According to DFT-PBE, perovskite ZrBaS<sub>3</sub> has a formation enthalpy of -1.86 eV atom⁻¹.
According to HSEsol, Ca3InP3 (space group Pnma) has a formation enthalpy of -1.09 eV atom⁻¹.